Computed values

Compound  Case  Theory  Remark  Result
methylated amorphous SiO2 (a model of SiOCH), with 2.8 Si-CH3 and 1.4 OH per nm²  reaction O-[C3H9Si]* + SiH(NMe2)3 → O-SiH(NMe2)2* + [C3H9Si]NMe2 (SiH(NMe2)3 = tris(dimethylamino)silane) at a full inhibitor layer of (dimethylamino)trimethylsilane (bound by SiMe3(NMe2) + H* → SiC3H9* + C2H7N; 0.7 per nm²), 1.45 nm² cell  HSE06-D3(BJ)//r²SCAN+rVV10  not checked against measurements; one patch of a glass that a learned potential made; the slab may have a lower form  energy change of reaction from isolated reactants to adsorbed products -0.45 eV; E(separated products) − E(separated reactants) -0.10 eV
clean (111) facet of Cu  reaction [C4H9S]* + TiI4 → I* + [C4H9S]TiI3 at a full inhibitor layer of butanethiol (bound by BuSH → C4H9S* + ½ H2; 6.1 per nm²), lateral cell area: 1.48 nm²  r²SCAN+rVV10  not checked against measurements  energy change of reaction from isolated reactants to adsorbed products -0.33 eV
clean (110) facet of W  reaction Hf(MeCp)2Me2 → C14H19Hf* + H* (by C-H scission; Hf(MeCp)2Me2 = dimethylbis(methylcyclopentadienyl)hafnium) at a full inhibitor layer of acetic acid (bound by AcOH → C2H3O2* + ½ H2; 7.4 per nm²), less one molecule per cell,, lateral cell area: 1.48 nm²  rev-vdW-DF2//r²SCAN+rVV10  not checked against measurements; a product has no bond to the surface, and might desorb  energy change of reaction from isolated reactants to adsorbed products 0.87 eV
amorphous HfO2 with 6.7 OH per 100 Å² of surface  reaction O-H* + Hf(OiPr)4 → O-Hf(OiPr)3* + iPrOH (Hf(OiPr)4 = tetraisopropoxohafnium) at a full inhibitor layer of aniline (bound by aniline + OH* → C6H6N* + H2O; 4.2 per nm²), lateral cell area: 1.19 nm²  rev-vdW-DF2//r²SCAN+rVV10  not checked against measurements; a surface atom is drawn up, over an unknown barrier; an unconfirmed saddle; crowded by its periodic images; one patch of a glass that a learned potential made  activation barrier from the adsorbed state 1.64 eV
(0001) surface of β-Si3N4 bearing 6.0 Si-H bonds and 6.0 NH groups per square nanometer  reaction Si-H* + MoCl5 → Si-Cl* + MoHCl4, lateral cell area: 1.50 nm²  rev-vdW-DF2//r²SCAN+rVV10  r2SCAN+rVV10 missed its lab check on barriers  apparent barrier (transition state vs. separated reactants) 0.41 eV
clean (0001) facet of Ru  reaction HfCp(NMe2)3 → Hf(C5H5)(NMe2)2* + NMe2* (HfCp(NMe2)3 = (cyclopentadienyl)tris(dimethylamido)hafnium) at a full inhibitor layer of (dimethylamino)dimethyl(octyl)silane (bound by SiMe2(nOct)(NMe2) → SiC12H28N* + ½ H2; 1.9 per nm²), less one molecule per cell,, lateral cell area: 1.57 nm²  r²SCAN+rVV10  the inhibitors move aside, over an unknown barrier; the reference layer relaxed to a lower form  transition-state Bader charge of the reacting Ru atom 0.17 e; transition-state Bader charge of the reacting Hf atom 2.26 e; transition-state Bader charge of the reacting N atom -1.12 e
clean (111) facet of Rh  reaction Hf(NMe2)4 → C8H23HfN4* + H* (by C-H scission; Hf(NMe2)4 = tetrakis(dimethylamido)hafnium) at a full inhibitor layer of aniline (bound by aniline → C6H6N* + ½ H2; 3.0 per nm²), lateral cell area: 0.99 nm²  optB88-vdW//r²SCAN+rVV10  not checked against measurements; a product has no bond to the surface, and might desorb; its electronic state is in doubt; r2SCAN+rVV10's magnetism here may be an artefact  energy change of reaction from isolated reactants to adsorbed products -0.36 eV
clean (110) facet of Mo  reaction [O]* + MoO2Cl2 → Cl* + [O]MoO2Cl* at a full inhibitor layer of CF3COOH (bound by CF3COOH → C2OF3* + O* + ½ H2; 3.9 per nm²), lateral cell area: 1.54 nm²  optB88-vdW//r²SCAN+rVV10  not checked against measurements; what leaves is a radical  E(separated products) − E(separated reactants) 3.49 eV